Calculated properties

rhombohedral magnesium cyanamide (MgCN₂) in R3̄m, No. 166, (101̄0) surface plane, 4.7 Å thick layer by r2SCAN+rVV10 → electron affinity 3.59 eV
tetragonal KTlCl₄ (potassium thallium chloride) in I4₁/a, No. 88, (001) surface plane, 11.3 Å thick layer by HSE06 → electron affinity 4.61 eV
tetragonal Cs₂CuBrCl₆(100) slab in I4/mmm, No. 139, 7.5 Å thick layer by LDA → electron affinity 6.09 eV
tetragonal SrGaAlS₄ (strontium gallium aluminum sulfide) in P4/nbm, No. 125, (100) surface plane, 11.0 Å thick layer by HSE12s+SOC → electron affinity 3.18 eV
tetragonal Cu₂CdSiS₄(100) slab in I4̄2m, No. 121, 8.1 Å thick layer by HSE06 → electron affinity 5.16 eV
tetragonal perovskite cesium strontium chloride(100) slab, 15.5 Å thick layer by r2SCAN+D3(BJ) → electron affinity 1.71 eV
monoclinic YMoN₃ (yttrium molybdenum nitride) in P2₁/m, No. 11, (110) surface plane, 11.9 Å thick layer by r2SCAN+rVV10 → electron affinity 4.02 eV
cubic SrCaGe (strontium calcium germanide) in F4̄3m, No. 216, (110) surface plane, 7.8 Å thick layer by r2SCAN → electron affinity 3.09 eV